Simulation summary

* Mg₅TeSe₄ in I-4m2, no. 119, hole transport: r2SCAN+SOC Seebeck coefficient α for a doping density of 1e+18/cm³ at 900 K 723 μV/K, Seebeck coefficient α for a doping density of 1e+19/cm³ at 900 K 524 μV/K, Seebeck coefficient α for a doping density of 1e+20/cm³ at 900 K 325 μV/K, Seebeck coefficient α for a doping density of 1e+21/cm³ at 900 K 120 μV/K
* barium sulfide in Pm-3m, no. 221, hole transport: HSE06+SOC Seebeck coefficient α for a doping density of 1e+18/cm³ at 900 K 764 μV/K, Seebeck coefficient α for a doping density of 1e+19/cm³ at 900 K 566 μV/K, Seebeck coefficient α for a doping density of 1e+20/cm³ at 900 K 370 μV/K, Seebeck coefficient α for a doping density of 1e+21/cm³ at 900 K 193 μV/K
* lanthanum diarsenide in P2₁/c, no. 14, hole transport: r2SCAN+SOC (remark: The undoped crystal's own electrons and holes change the coefficient by 10 μV/K or more up to 10¹⁸ per cm³ at 300 K, up to 10¹⁹ at 600 K and up to 10²⁰ at 900 K, and the second set's often at heavier doping and lower temperature too. Those values, of which some even have their sign reversed, hang on the gap, and on giving electrons and holes the same relaxation time. r2SCAN usually makes a gap too narrow. HSE06 gives these bands a gap of 0.37 eV) peak thermoelectric power factor per relaxation time at 300 K 7.0 ×10¹⁰ W/(m K² s), peak thermoelectric power factor per relaxation time at 600 K 20 ×10¹⁰ W/(m K² s), peak thermoelectric power factor per relaxation time at 900 K 33 ×10¹⁰ W/(m K² s)
* W₂Se₃S in P-6m2, no. 187, calculated at 300 K: r2SCAN+rVV10 median phonon group velocity (heat-carrying modes, minimum-κ direction) 1.3 km/s, κ-weighted median phonon lifetime for transport along the least conductive direction 140 ps
* Hf3NiPd3As4 in Pm: r2SCAN (remark: may be too low, without LO-TO splitting) high-frequency edge of the phonon DOS 266 cm-1
* Pd₇Ga₃ in C2/m, no. 12: r2SCAN median phonon energy weighted by contribution to the resistivity at 77 K 9.4 meV
* α-V2O5 in Pmmn, electrons: r2SCAN+SOC Seebeck coefficient α for a doping density of 1e+18/cm³ at 900 K -779 μV/K, Seebeck coefficient α for a doping density of 1e+19/cm³ at 900 K -581 μV/K, Seebeck coefficient α for a doping density of 1e+20/cm³ at 900 K -384 μV/K, Seebeck coefficient α for a doping density of 1e+21/cm³ at 900 K -192 μV/K
* Tm6ReO12 in R-3: r2SCAN formation enthalpy -3.57 eV/atom
* perovskite KZnF3 in Pm-3m: r2SCAN formation enthalpy -2.84 eV/atom
* K2PrCl5 in Pnma: r2SCAN+rVV10 potassium phonon band centre 113 cm-1, praseodymium phonon band centre 117 cm-1, chlorine phonon band centre 154 cm-1
* YCoC in P42/mmc: r2SCAN mean force-constant self-term for Y 150 N/m, mean force-constant self-term for Co 214 N/m, mean force-constant self-term for C 262 N/m
* PZT 20/80 in Cmm2, no. 35: r2SCAN centre of the most intense infrared absorption band 227 cm-1, integrated molar absorption coefficient of the strongest IR band 6586 km/mol, total integrated IR intensity 36629 km/mol, highest longitudinal-optic (LO) polar mode frequency 835 cm-1
* BaLa₂MgO₅ in Immm, no. 71, hole transport: HSE06+SOC Seebeck coefficient α for a doping density of 1e+18/cm³ at 900 K 827 μV/K, Seebeck coefficient α for a doping density of 1e+19/cm³ at 900 K 629 μV/K, Seebeck coefficient α for a doping density of 1e+20/cm³ at 900 K 430 μV/K, Seebeck coefficient α for a doping density of 1e+21/cm³ at 900 K 233 μV/K
* molysite (ferric chloride) in R-3, no. 148, calculated at 300 K: r2SCAN+U+rVV10 force from third-order IFCs as % of that from second-order IFCs at classical thermal displacements 19, percentage contribution of four-phonon processes to the scattering of heat-carrying phonons 10, coherences' conductivity κC as a percentage of total lattice thermal conductivity 5
* hetaerolite (zinc manganite): HSE06 ε∞ 4.52, real part of the refractive index 2.13, birefringence Δn 0.254, optical reflectivity at photon energies below Eg 0.130, optical polarizability 9.77 Å³ per formula unit; vs expt.: refractive index = 2.35 (hetaerolite, at 589 nm, in the basal plane)
* Cu₂HgSiTe₂S₂ in C2, no. 5, free carriers (electrons): HSE06+SOC peak thermoelectric power factor per relaxation time at 300 K 4.5 ×10¹⁰ W/(m K² s), peak thermoelectric power factor per relaxation time at 600 K 15 ×10¹⁰ W/(m K² s), peak thermoelectric power factor per relaxation time at 900 K 30 ×10¹⁰ W/(m K² s)
* Sr2SnF8 in C2/m, holes: r2SCAN+SOC peak thermoelectric power factor per relaxation time at 300 K 15 ×10¹⁰ W/(m K² s), peak thermoelectric power factor per relaxation time at 600 K 17 ×10¹⁰ W/(m K² s), peak thermoelectric power factor per relaxation time at 900 K 18 ×10¹⁰ W/(m K² s)
* CoAuO₂ in R-3m, no. 166, calculated at 300 K: r2SCAN+U wavenumber below which vibrational modes carry 50% of the heat current 136 cm-1, wavenumber below which vibrational modes carry 90% of the heat current 306 cm-1
* rubidium germanium chloride in P2₁/m, no. 11: r2SCAN+rVV10 (remark: has imaginary modes) frequency of the most unstable phonon mode -17 cm-1, high-frequency edge of the phonon DOS 340 cm-1, zone-center wavenumber νLO of the highest longitudinal mode 340 cm-1
* Gd₂SnI₂ in P-3m1, no. 164, calculated at 300 K: r2SCAN+rVV10 median mean free path Λ of thermal energy carriers 33 nm, median heat-carrier speed 1.4 km/s, median phonon lifetime (heat-carrying modes) 23 ps
* Cs₂KMoF₆ in Fm-3m, no. 225: r2SCAN+U (remark: without LO-TO splitting) highest optical phonon frequency at Γ 524 cm-1
* RbFeS₂ in C2/c, no. 15, calculated at 300 K: r2SCAN+rVV10 lattice thermal conductivity along the a axis 1.5 W m⁻¹ K⁻¹, phonon thermal conductivity along b 0.82 W m⁻¹ K⁻¹, c-axis phonon thermal conductivity kph 4.2 W m⁻¹ K⁻¹
* Bi₃InMo₂O₁₂ in C2/c, no. 15: r2SCAN bismuth phonon band centre 102 cm-1, indium phonon band centre 165 cm-1, molybdenum phonon band centre 281 cm-1, oxygen phonon band centre 407 cm-1
* SnTe₂Se₆ in C2/m, no. 12: r2SCAN+rVV10 energy above the convex hull 14 meV per atom, crystal binding energy relative to isolated atoms 2.89 eV/atom, theoretical density 5.72 g/cm3, formation energy E_f calculated with spin–orbit coupling (SOC) -0.134 eV/atom
* ZnPtF₆ in R-3, no. 148, free carriers (electrons): r2SCAN+SOC Seebeck coefficient α for a doping density of 1e+18/cm³ at 600 K -796 μV/K, Seebeck coefficient α for a doping density of 1e+19/cm³ at 600 K -598 μV/K, Seebeck coefficient α for a doping density of 1e+20/cm³ at 600 K -400 μV/K, Seebeck coefficient α for a doping density of 1e+21/cm³ at 600 K -205 μV/K
* TbB3O6 in Pbcn, at 300 K: r2SCAN median mean free path Λ of thermal energy carriers 18 nm, median heat-carrier speed 3.0 km/s, median phonon lifetime (heat-carrying modes) 6.3 ps
* Li3In2(PO4)3 in R-3: r2SCAN ε∞ 2.64, ε_ionic 4.15, real part of the refractive index 1.63, birefringence Δn 0.010, optical reflectivity at photon energies below Eg 0.057, optical polarizability 20.7 Å³ per formula unit
* CuIn5Se8 in P-42m: r2SCAN+rVV10 and r2SCAN (remark: signs depend on the cell's orientation) e14 component of the piezoelectric stress tensor -0.27 C/m2, e36 component of the piezoelectric stress tensor -0.20 C/m2
* Ca₃BN₃ in P4/mmm, no. 123, hole transport: r2SCAN+SOC (remark: The undoped crystal's own electrons and holes change the coefficient by 10 μV/K or more up to 10¹⁸ per cm³ at 900 K, and the second set's often at heavier doping and lower temperature too. Those values hang on the gap, and on giving electrons and holes the same relaxation time. r2SCAN usually makes a gap too narrow. HSE06 gives these bands a gap of 1.32 eV) Seebeck coefficient α for a doping density of 1e+18/cm³ at 300 K 599 μV/K, Seebeck coefficient α for a doping density of 1e+19/cm³ at 300 K 401 μV/K, Seebeck coefficient α for a doping density of 1e+20/cm³ at 300 K 206 μV/K, Seebeck coefficient α for a doping density of 1e+21/cm³ at 300 K 42 μV/K
* Ba3Rh2WO9 in P63/mmc: r2SCAN highest longitudinal-optic (LO) polar mode frequency 754 cm-1
* LaZnGa₆ in P4/mmm, no. 123: r2SCAN unscreened plasma frequency 6.1 eV, r.m.s. band velocity at the Fermi level 1.01 ×10⁶ m/s, N(EF) for both spins 0.27 per eV per atom, electron-phonon coupling parameter λep 0.50, transport electron-phonon coupling constant 0.52, phonon energy at which the cumulative transport electron-phonon coupling reaches half its total 8.9 meV
* Ba₂Cu₂HfS₅ in C2/m, no. 12, hole transport: r2SCAN+SOC (remark: The undoped crystal's own electrons and holes change the coefficient by 10 μV/K or more up to 10¹⁹ per cm³ at 600 K and up to 10²⁰ at 900 K, and the second set's often at heavier doping and lower temperature too. Those values, of which some even have their sign reversed, hang on the gap, and on giving electrons and holes the same relaxation time. r2SCAN usually makes a gap too narrow. HSE06 gives these bands a gap of 1.07 eV) peak thermoelectric power factor per relaxation time at 300 K 6.5 ×10¹⁰ W/(m K² s), peak thermoelectric power factor per relaxation time at 600 K 18 ×10¹⁰ W/(m K² s), peak thermoelectric power factor per relaxation time at 900 K 29 ×10¹⁰ W/(m K² s)